First-principles data

compound, case, method, remark, result
amorphous In-Ga-Zn oxide (In:Ga:Zn = 2:3:1), "12 Zn atoms, defect-free, quenched sample 8", LAK on r2SCAN geometries, such values missed their lab check; a learned potential made the glass, ⁶⁷Zn C_Q magnitude averaged over all sites 21.7 MHz; ⁶⁷Zn QCC C_Q (mean magnitude over the 10 atoms with oxygen coordination number 4) 24.4 MHz
amorphous ternary oxide containing gallium and zinc in a mole ratio of 1 to 1, "36 Zn atoms, undefected host, quenched structure no. 3", LAK on r2SCAN geometries, such values missed their lab check; a learned potential made the glass, ⁶⁷Zn C_Q magnitude averaged over all sites 23.4 MHz; ⁶⁷Zn QCC C_Q (mean magnitude over the 31 atoms with oxygen coordination number 4) 22.6 MHz; ⁶⁷Zn QCC C_Q (mean magnitude over the 3 atoms with oxygen coordination number 5) 12.6 MHz
amorphous ternary oxide containing indium and zinc in a mole ratio of 1 to 2, pristine, LAK on r2SCAN geometries, such values missed their lab check; a learned potential made the glass, "mean size of the quadrupole coupling C_Q of ⁶⁷Zn, highest of 7 quenched samples 22.5 MHz; 1σ dispersion of the mean absolute C_Q(⁶⁷Zn) over 7 quenched samples 1.0 MHz"
amorphous ternary oxide containing indium and zinc in a mole ratio of 1 to 1, pristine, LAK on r2SCAN geometries, such values missed their lab check; a learned potential made the glass, "mean size of the quadrupole coupling C_Q of ⁶⁷Zn, highest of 7 quenched samples 23.0 MHz; 1σ dispersion of the mean absolute C_Q(⁶⁷Zn) over 7 quenched samples 1.4 MHz"
amorphous InGaZnO_x (In/Ga/Zn molar ratio 2/1/1), "18 Zn atoms, undefected host, quenched structure no. 8", r2SCAN with semicore states, such values missed their lab check; a learned potential made the glass, ⁶⁷Zn C_Q magnitude averaged over all sites 22.8 MHz; ⁶⁷Zn QCC C_Q (mean magnitude over the 14 atoms with oxygen coordination number 4) 22.9 MHz; ⁶⁷Zn QCC C_Q (mean magnitude over the 3 atoms with oxygen coordination number 5) 27.2 MHz
amorphous ternary oxide containing indium and zinc in a mole ratio of 2 to 1, "24 Zn atoms, undefected host, quenched structure no. 6", r2SCAN with semicore states, such values missed their lab check; a learned potential made the glass, ⁶⁷Zn C_Q magnitude averaged over all sites 22.6 MHz; ⁶⁷Zn QCC C_Q (mean magnitude over the 19 atoms with oxygen coordination number 4) 22.1 MHz; ⁶⁷Zn QCC C_Q (mean magnitude over the 4 atoms with oxygen coordination number 5) 18.0 MHz